Simulation summary

isolated Pd adatom on Rh(110) by transition-state theory on PBEsol (remark: the same calculation in r2SCAN+rVV10 missed its lab check on barriers) → Γ_hop per path in the second easiest direction at 25 °C 1.2e-12 s⁻¹, Γ_hop per path in the second easiest direction at 100 °C 9e-08 s⁻¹, Γ_hop per path in the second easiest direction at 250 °C 0.033 s⁻¹, Γ_hop per path in the second easiest direction at 400 °C 39 s⁻¹